Computed values

Q: What does r2SCAN+SOC give for rhombohedral La2Ir3Hg (space group R-3m)?
A: The average DOS within approximately ±0.4 eV of the Fermi level is 0.708 states/eV per atom.

Q: What does SevenNet-l3i5 (machine-learned potential) give for hexagonal YbAuSb (space group P6_3mc)?
A: The enthalpy of formation is -0.88 eV per atom.

Task: estimate the PBEsol result for the neutral point defect Na_{i} in monoclinic Na2UTe2O10 (space group C2/m) (30-atom supercell) (remark: doubtful).
Answer: total spin magnetic moment of the cell 0.297 μ_B and highest spin moment of any atom 0.099 μ_B

Task: estimate the HSE06 result for the point defect Ti_{Ta} (next to 4 As and 2 P) in triclinic Ta3Nb3AsP5 (space group P1) (1 of 12 replaced).
Answer: substitution energy -0.41 eV

Q: What does BEEF-vdW give for monoclinic Bi4P4Te3S (space group Pm) (remark: doubtful: it includes the strain energy of another functional's geometry)?
A: The enthalpy of formation is 0.07 eV per atom.

Task: estimate the r2SCAN result for the tetragonal Hf4CuP (101) surface (space group P4/mcc) (4.0-Å-thick slab).
Answer: computed E_g 0.00 eV

Q: What does optB88-vdW give for Zr2Ti4NbN7 (space group R-3m)?
A: The average DOS within approximately ±0.4 eV of the Fermi level is 0.408 states/eV per atom.

Task: estimate the PET-OMat-S (machine-learned potential) result for monoclinic FeNi4 (space group C2/m).
Answer: G_VRH 92.11 GPa, Young's modulus E in the Hill approximation 232.3 GPa, Poisson's ratio from the Hill-averaged bulk and shear moduli 0.261, longitudinal wave velocity of the polycrystalline aggregate 5.683 km s⁻¹, polycrystalline shear wave velocity 3.231 km s⁻¹ and Debye temperature from elastic wave velocities 481.7 K